DFT results

Q: What does GGA-PBEsol give for Au₃V (space group P6₃/mmc, hexagonal) (remark: not the ground state)?
A: The volume is 16.4 A^3/atom.

Task: estimate the BLYP result for NO₅V₂W (space group Pc, monoclinic) (far pair) (remark: doubtful: it includes the strain energy of another functional's geometry).
Answer: E_int of the pair (< 0 for attraction) -0.016 eV

Task: estimate the LDA result for a nitrogen dopant on an oxygen site in LiNaO₄Se (space group I4̄, tetragonal) (25% N).
Answer: theoretical occupied-unoccupied gap 0.273 eV

Task: estimate the r2SCAN+D3(BJ) result for V substituting for Hf (site 2 of 3) in Hf3ZrTaS10 (space group P3m1) (1 in 9).
Answer: D(E) averaged from about 0.4 eV below to about 0.4 eV above E_F 0.184 states/eV per atom, near-E_F spin polarization 38.40 %, net spin magnetic moment per cell 2.767 μ_B and largest atomic spin magnetic moment 1.402 μ_B